## Cu2Sb, (001) film, about 12 Å thick, with Sn for the outermost Sb
DFT (PBE) results
density of states within about 0.2 eV of the Fermi level: 0.358 states/eV per atom

## rutile O₂V (space group P4₂/mnm), (100) facet, t_film = 4.5 Å
RPBE results
net moment: 0.33 μB/atom

## Ni₃Sn₄ (space group C2/m), (001) facet, t_film = 15.3 Å
DFT (r2SCAN) results
density of states within about 0.2 eV of the Fermi level: 0.551 states/eV per atom

## InLuNi₂Y (space group Amm2)
MACE-MPA-0 (machine-learned potential) results
shear modulus (Hill average): 36.63 GPa
Young's modulus (Hill average): 95.52 GPa

## Mg₆S₂Se₃Te (space group Pm)
MACE-MPA-0 (machine-learned potential) results
bulk modulus: 48 GPa

## ordered Hf₀.₂₅Zr₀.₅Ti₀.₂₅S₂ (space group Amm2), two-dimensional (2D) nanosheet, 1-layer-thick film
hybrid DFT (HSE06) results
calculated band gap: 1.78 eV

## Nb₂Ru₉Ta (space group P3̄m1)
DFT (PBE) results
remark: doubtful: it includes the strain energy of another functional's geometry
energy of formation: -0.13 eV/atom

## Cl₅IMg₃ (space group P31m), neutral Cl interstitial (Clᵢ), 27-atom host supercell
rev-vdW-DF2 results
net spin moment of the cell: 1 μB
largest spin moment on one atom: 0.382 μB

## CGeSi₂ (space group P3m1), neutral H in an interstitial position (Hᵢ), relative to the pure elements, supercell of 32 atoms
DFT (PBEsol) results
defect formation energy: 0.29 eV

## Hg2Sb2Te5 (space group P-3m1)
PBE+D3(BJ) results
lattice constant a: 4.318 Å
lattice constant c: 16.48 Å

## ordered ZrSn₀.₅Ge₀.₅O₄ (space group I4̄2m)
MACE-MPA-0+D3(BJ) (machine-learned potential) results
shear modulus (Hill average): 73.50 GPa
Young's modulus (Hill average): 198.0 GPa
elastic constant C11: 383.7 GPa
elastic constant C12: 159.3 GPa
elastic constant C13: 133.1 GPa
elastic constant C33: 334.5 GPa

## ordered PtGe₀.₅Si₀.₅ (space group Pmma)
DFT (r2SCAN) results
density of states within about 0.4 eV of the Fermi level: 0.173 states/eV per atom